{"compound": "Ba3PdO4", "space_group": "I4/mmm", "method": "HSE06", "onset of strong absorption (10 per μm) [eV]": 4.509, "reflectance at 589 nm [%]": 13.77, "refractive index at 589 nm": 2.180, "extinction coefficient at 589 nm": 0.000, "refractive index at 193 nm": 2.115, "extinction coefficient at 193 nm": 1.044}
{"compound": "Se4TeO", "space_group": "C2, No. 5", "method": "M06-2X", "remark": "doubtful", "onset of strong absorption (10 per μm) [eV]": 4.420, "refractive index at 589 nm": 2.885}
{"compound": "Li3BiO4", "space_group": "Fmmm, No. 69", "method": "HSE06", "onset of strong absorption (10 per μm) [eV]": 3.117, "reflectance at 589 nm [%]": 14.46, "refractive index at 589 nm": 2.227, "extinction coefficient at 589 nm": 0.000, "refractive index at 193 nm": 1.920, "extinction coefficient at 193 nm": 0.883}
{"compound": "Bi3Sb5O4S8", "space_group": "Imm2", "method": "EV93", "onset of strong absorption (10 per μm) [eV]": 1.024, "reflectance at 589 nm [%]": 46.07, "refractive index at 589 nm": 3.436, "extinction coefficient at 589 nm": 2.410, "refractive index at 193 nm": 1.195, "extinction coefficient at 193 nm": 2.077}
{"compound": "Si8P7N", "space_group": "Cm, No. 8", "method": "MS-B86bl", "onset of strong absorption (10 per μm) [eV]": 1.824, "reflectance at 589 nm [%]": 36.67, "refractive index at 589 nm": 3.899, "extinction coefficient at 589 nm": 0.791, "refractive index at 193 nm": 1.753, "extinction coefficient at 193 nm": 2.703}
{"compound": "Pb2MoO5", "space_group": "I4mm", "method": "r²SCAN+rVV10", "onset of strong absorption (10 per μm) [eV]": 2.701, "reflectance at 589 nm [%]": 19.09, "refractive index at 589 nm": 2.552, "extinction coefficient at 589 nm": 0.000, "refractive index at 193 nm": 2.176, "extinction coefficient at 193 nm": 1.039, "measured": "Pb2MoO5 (C2/m): refractive index 2.18 (single crystal, at 633 nm)"}
{"compound": "Mg2AsP7", "space_group": "P1, No. 1", "method": "GW (G₀W₀@r²SCAN)", "onset of strong absorption (10 per μm) [eV]": 2.784, "reflectance at 589 nm [%]": 29.54, "refractive index at 589 nm": 3.376, "extinction coefficient at 589 nm": 0.118, "refractive index at 193 nm": 2.564, "extinction coefficient at 193 nm": 2.557}
{"compound": "Pb2Sn2SeTe3", "space_group": "Cm, No. 8", "method": "HSE06", "onset of strong absorption (10 per μm) [eV]": 1.114, "reflectance at 589 nm [%]": 68.97, "refractive index at 589 nm": 6.269, "extinction coefficient at 589 nm": 5.289, "refractive index at 193 nm": 1.340, "extinction coefficient at 193 nm": 1.783}
{"compound": "La2VAsO8", "space_group": "I-4m2, No. 119", "method": "HSE06", "onset of strong absorption (10 per μm) [eV]": 5.568, "reflectance at 589 nm [%]": 9.354, "refractive index at 589 nm": 1.881, "extinction coefficient at 589 nm": 0.000, "refractive index at 193 nm": 2.098, "extinction coefficient at 193 nm": 0.365}
{"compound": "MgZnAg4Si2S8", "space_group": "Amm2, No. 38", "method": "PBEsol", "onset of strong absorption (10 per μm) [eV]": 2.915, "reflectance at 589 nm [%]": 23.78, "refractive index at 589 nm": 2.897, "extinction coefficient at 589 nm": 0.122, "refractive index at 193 nm": 2.450, "extinction coefficient at 193 nm": 1.757}
{"compound": "KAlS2", "space_group": "C2/c, No. 15", "method": "r2SCAN", "onset of strong absorption (10 per μm) [eV]": 5.058, "reflectance at 589 nm [%]": 10.95, "refractive index at 589 nm": 1.989, "extinction coefficient at 589 nm": 0.000, "refractive index at 193 nm": 2.644, "extinction coefficient at 193 nm": 1.150}
{"compound": "zinc telluride", "space_group": "C222, No. 21", "method": "mBJ", "onset of strong absorption (10 per μm) [eV]": 2.719, "reflectance at 589 nm [%]": 31.73, "refractive index at 589 nm": 3.578, "extinction coefficient at 589 nm": 0.068, "refractive index at 193 nm": 1.339, "extinction coefficient at 193 nm": 2.323, "measured": "ZnTe (zincblende, F-43m): refractive index 2.72 (at 2870 nm)"}
{"compound": "Sr4SnO6", "space_group": "R-3c, No. 167", "method": "HSE06", "onset of strong absorption (10 per μm) [eV]": 5.752, "reflectance at 589 nm [%]": 9.301, "refractive index at 589 nm": 1.878, "extinction coefficient at 589 nm": 0.000, "refractive index at 193 nm": 2.404, "extinction coefficient at 193 nm": 0.445}
{"compound": "Li2AgVS3Se", "space_group": "Cm, No. 8", "method": "PBEsol", "onset of strong absorption (10 per μm) [eV]": 1.843, "reflectance at 589 nm [%]": 21.87, "refractive index at 589 nm": 2.637, "extinction coefficient at 589 nm": 0.522, "refractive index at 193 nm": 1.903, "extinction coefficient at 193 nm": 0.866}
{"compound": "lead metastannate", "space_group": "C2/m, No. 12", "method": "r2SCAN", "onset of strong absorption (10 per μm) [eV]": 3.255, "reflectance at 589 nm [%]": 16.30, "refractive index at 589 nm": 2.354, "extinction coefficient at 589 nm": 0.000, "refractive index at 193 nm": 2.219, "extinction coefficient at 193 nm": 1.069}
{"compound": "Ga2SeSTe", "space_group": "Cc, No. 9", "method": "HSE06", "onset of strong absorption (10 per μm) [eV]": 3.453, "reflectance at 589 nm [%]": 19.83, "refractive index at 589 nm": 2.605, "extinction coefficient at 589 nm": 0.000, "refractive index at 193 nm": 2.396, "extinction coefficient at 193 nm": 1.953}